Simulation summary

* hexagonal gallium mononitride, Mn-on-Ga substitution complexed with a Mg-on-Ga substitution, charge 0, spin 3/2, about Cs symmetry, nucleus: Mn with 4 N at 1.81 to 1.94 Å, part of the defect and with the most spin: PBEsol on HSE06 geometries (remark: transition-metal guests' couplings missed their lab check; the orbital term is left out, and may be large) isotropic part of the manganese-55 hyperfine interaction -83.9 MHz, ⁵⁵Mn anisotropic hyperfine coupling b (A∥ = a + 2b) -38.7 MHz
* zinc-blende Si0.5Ge0.5, Mn-on-Si substitution, an ordered alloy, charge -1, spin 2, about Cs symmetry, nucleus: Mn with 4 Ge at 2.46 to 2.52 Å, part of the defect and with the most spin: HSE06 (remark: transition-metal guests' couplings missed their lab check; may be spin-contaminated; the orbital term is left out, and may be large) isotropic part of the manganese-55 hyperfine interaction -50.8 MHz, ⁵⁵Mn anisotropic hyperfine coupling b (A∥ = a + 2b) -10.2 MHz
* periclase (magnesium monoxide), Mn-on-Mg substitution, charge +2, spin 3/2, about Oh symmetry, nucleus: Mn with 6 O at 1.93 Å, part of the defect and with the most spin: DD-PBE0 on HSE06 geometries (remark: transition-metal guests' couplings missed their lab check; the orbital term is left out, and may be large) isotropic part of the manganese-55 hyperfine interaction -125 MHz, ⁵⁵Mn anisotropic hyperfine coupling b (A∥ = a + 2b) 0.00 MHz
* zinc-blende gallium monoarsenide, Mn-on-Ga substitution, charge 0, spin 2, about C3v symmetry, nucleus: Mn with 4 As at 2.50 to 2.52 Å, part of the defect and with the most spin: DD-PBE0 on HSE06 geometries (remark: transition-metal guests' couplings missed their lab check; the orbital term is left out, and may be large) isotropic part of the manganese-55 hyperfine interaction -60.9 MHz, ⁵⁵Mn anisotropic hyperfine coupling b (A∥ = a + 2b) -5.20 MHz
* w-aluminium nitride, Mn-on-Al substitution, charge +2, spin 1, about C3v symmetry, nucleus: Mn with 4 N at 1.80 to 1.81 Å, part of the defect and with the most spin: r²SCAN on HSE06 geometries (remark: transition-metal guests' couplings missed their lab check; the orbital term is left out, and may be large) isotropic part of the manganese-55 hyperfine interaction -59.4 MHz, ⁵⁵Mn anisotropic hyperfine coupling b (A∥ = a + 2b) 8.86 MHz